Simulation summary

At the r2SCAN+rVV10 level, the etch step (*Ge)Ge(OH)3 + HCl(g) → *GeH + GeCl(OH)3(g) (HCl breaking the last Ge-Ge back bond) on H-Ge(111) surface with each top Ge atom singly terminated (1.25 nm² cell) shows a Ge-Cl distance at the transition state (a bond that the reaction forms) of 2.82 Å, a Ge-H distance at the transition state (a bond that the reaction forms) of 1.83 Å, a scissile Cl–H bond length in the transition structure of 1.87 Å, a TS bond distance of the Ge–Ge bond cleaved in the reaction of 2.78 Å and a lower limit for the imaginary reaction-coordinate frequency of the activated complex of 590 cm⁻¹.